Calculated properties

Al2Ti8C3N3 (P3m1, trigonal) by PET-OMAD-S (machine-learned potential) → heat of formation -1.27 eV/atom